DFT results

Sn2 cluster adsorbed on clean RuO2(110), most stable structure located, not reacted with the substrate / PBEsol (remark: the same calculation in r2SCAN+rVV10 missed its lab check; the slab's magnetism may be an artefact) / energy gain per atom on clustering of isolated adatoms (positive if clustering is favourable) 0.02 eV / adatom detachment energy (one atom, final state an isolated adatom) 0.03 eV
B3 AlSb, lanthanum-for-aluminum substitution, neutral, off-site La, vacancy–interstitial-like, defect concentration 1×10²⁰ cm⁻³ / r²SCAN + T-matrix and Boltzmann transport (remark: this method missed its lab check; rough, as an atom is too loosely held to be harmonic) / average phonon-defect scattering rate at 0.5 THz due to the mass difference only 0.063 ns⁻¹ / average phonon-defect scattering rate at 1 THz due to the mass difference only 1.9 ns⁻¹ / average phonon-defect scattering rate at 1.5 THz due to the mass difference only 44 ns⁻¹ / average phonon-defect scattering rate at 2 THz due to the mass difference only 39 ns⁻¹ / average phonon-defect scattering rate at 3 THz due to the mass difference only 20 ns⁻¹
Ga-Zn-O in the amorphous phase (Ga:Zn at. ratio 2:1), Zn atom (bonded to 3 O; to 4 O without the defect; 3.68 Å from the defect) at interstitial H (charge -1; as a hydroxyl; nearest metals Ga at 2.5 Å, Zn at 2.5 Å, Zn at 2.5 Å, Ga at 3.0 Å and Ga at 3.0 Å) / LAK on r²SCAN geometries (remark: such values missed their lab check; a learned potential made the glass; metals trap two of the electrons; includes a lasting rearrangement of the glass) / electric quadrupole interaction constant C_Q(⁶⁷Zn) 51.9 MHz
Hf0.75Zr0.25O2 (polar orthorhombic Pca2₁) doped with Sr on 3.12% of the cation sublattice and charge-balanced by vacancies on 1.56% of O sites, 0 GPa, one Hf23Zr8SrO63 quasirandom supercell, spatially uniform +P to −P switching, cross-plane oxygen motion through Pbcm / LDA (remark: not checked against measurements) / energy barrier for polarization reversal 152.0 meV per formula unit / energy of the polarization-reversed state with respect to the starting state, for a fixed dopant arrangement -1.6 meV per formula unit / Ps along c (ΔP/2) 65.1 μC cm⁻²
low quartz (SiO2), potassium at an interstitial site paired with a magnesium-for-silicon substitution, charge 0, spin 1/2, about C1 symmetry, nucleus: K with 9 O at 2.43 to 3.07 Å and 1 Mg at 2.78 Å, part of the defect, 4.28 Å from the atom with the most spin / HSE06 (remark: HSE06, which gave the structure, may spread the hole too far; the isotropic part lacks core polarization) / ³⁹K isotropic hyperfine parameter a 2.22 MHz / b for ³⁹K (A∥ = a + 2b) 0.84 MHz
wurtzite GaN (No. 186), native gallium interstitial paired with a cadmium-for-gallium substitution, in the q = +2 charge state / r2SCAN / net atomic charge from Bader analysis for one Ga atom 1.1 Å from the center of the defect 1.53 e / avg. Bader charge (2 N sites, 1.9 Å from defect center) -1.59 e / net atomic charge from Bader analysis for one N atom 2.4 Å from the center of the defect -1.59 e / net atomic charge from Bader analysis for one N atom 2.6 Å from the center of the defect -1.56 e / avg. Bader charge (2 Ga sites, 3.0 Å from defect center) 1.58 e / net atomic charge from Bader analysis for one N atom 3.1 Å from the center of the defect -1.67 e
amorphous In-Ga-Zn oxide (In:Ga:Zn = 5:1:3), O atom (bonded to 1 In, 1 Ga and 2 Zn; 2.61 Å from the defect) at an O vacancy holding two H (charge +2; as one H on metal and a hydroxyl; the missing O was bonded to 2 In and 2 Zn; nearest metals In at 1.9 Å, Zn at 2.1 Å, Zn at 2.2 Å, In at 2.6 Å and Zn at 3.7 Å) / r2SCAN (remark: such values missed their lab check; a learned potential made the glass) / ¹⁷O QCC (C_Q) 2.79 MHz / quadrupolar asymmetry parameter ηQ 0.78
3C-SiC (F-43m) with In on 3.7% of the C sites (1.8×10²¹ cm⁻³), periodic array of neutral dopants, at the undoped r2SCAN lattice, no spin-orbit coupling / HSE06 on r²SCAN geometries (remark: not checked against measurements; dopant states pin the Fermi level, so the carrier count is an estimate) / EF − EC (rigid-band approximation, undoped host at the same electron concentration) 0.110 eV / g(EF) of the undoped host in the rigid-band model at equal electron concentration 1.2e+21 per eV per cm³
hydroxylated (0001) slab of wurtzite ZnO (bridging OH: 5.6 nm⁻²), F atom (in ClF2; bonded to Cl; accepting an H bond from O) of reacted ClF3 (split into ClF2 (on O and Zn) and F (on Zn)), 0.92 nm⁻² coverage / PBEsol ΔSCF on r²SCAN+rVV10 geometries (remark: its lab check passed, but had no case like this; the slab has an unscreened polarization field; the slab's own field lowers the top's lines by roughly 0.2 eV against the substrate's; other products may be lower; less sure, as electrons probably drifted into a level that the hole pulls down) / EB(F 1s) (adsorbate-free surface E_vac = 0, calibrated to one experimental line) 688.02 eV
an O vacancy near the interface of amorphous SiO2 on β-Ga2O3(010), 0.8 Å into the β-Ga2O3 from interface 1, at a site bonded to 2 Ga + 1 Si / HSE06 (remark: one site in one model) / total spin moment in charge state +2 0.00 Bohr magnetons / min. Si-Ga distance across vacancy (charge state +2) 3.11 Å
a free-standing (-111) film of 6 cation layers cut from monoclinic (P21/c) Hf0.5Zr0.5O2, Hf and Zr in alternate planes, 2×1 cell, bare, doped with 2 La for Hf and 1 O vacancy per 88 Å² cell, dopants in the second cation layer / one-shot HSE06 on r²SCAN+rVV10 orbitals and geometries (remark: the same calculation in r2SCAN+rVV10 missed its lab check) / relative energy of La at this site vs. the film center (negative if more stable here) -0.159 eV per La
BAs (F-43m) with Ge on 3.12% of the As sites (1.1×10²¹ cm⁻³), periodic array of neutral dopants, at the undoped r2SCAN lattice, no spin-orbit coupling / HSE06 on r²SCAN geometries (remark: this method missed its lab check) / calculated doping-induced band gap change between the host-like band edges -0.101 eV
Br-exchanged β-Si3N4(0001) (initially 6.0 OH and 6.0 NH per nm², 0.7 OH per nm² replaced by Br), reaction OH(surface) + HBr(g) → Br(surface) + H2O(g), 1.50 nm² supercell / r²SCAN+rVV10 (remark: not checked against measurements; the starting surface has a lower form) / avg. reaction energy, zero to current coverage 0.39 eV
beryllium-doped InSb (F-43m) with a dopant concentration of 9.0×10²⁰ atoms/cm³ (6.25% of the indium replaced), periodic doping, neutral charge state, lattice vectors held at pristine r2SCAN+rVV10 values, SOC off / TASK on r²SCAN geometries (remark: the same calculation in HSE06 missed its lab check) / blue shift of the absorption edge 0.678 eV / hole effective mass from the plasma frequency 0.399 mₑ / unscreened plasma frequency 1.77 eV
reaction in water in which HO2⁻ retains its O–O bond while cleaving the Ta–O bond of a TaO(OH)2-OTaO(OH)2 cluster used to model Ta2O5, 3 additional explicit H₂O, etchant at 1 mol L⁻¹, path starting with binding of the new group at the metal center / ωB97M-V/C-PCM//B3LYP-D4 (remark: this method missed its lab check; the metal has fewer neighbors than in many solids, so may react far more easily than its film; the metal may hold too few waters; ωB97M-V's barriers on metals are below measured ones; forms with a further bridge, which can be much lower, were left out) / Gibbs free energy barrier at 25 °C (largest rise from the reactants or any preceding minimum) 80.4 kJ/mol / decadic logarithm of the Eyring–Polanyi rate per bond in s⁻¹ at 25 °C with etchant at 1 mol dm⁻³ -1.3
monoclinic (P21/c) Hf0.25Zr0.75O2 with Sc on 12.5% of the cation sites and compensating vacancies on 3.12% of the O sites, stress-free, one quasi-random Zr21Hf7Sc4O62 cell / r2SCAN (remark: not checked against measurements) / ΔE vs. Pca2_1 -48.4 meV per formula unit